| Formula | Space group | Case | Functional | Remark | Energy of formation [eV] |
|---|---|---|---|---|---|
| orthorhombic Ni₂InTe | Pbcm | neutral tellurium-site vacancy, 32-atom cell, from the pure elements | HSE06 | doubtful: it includes the strain energy of another functional's geometry | 2.58 |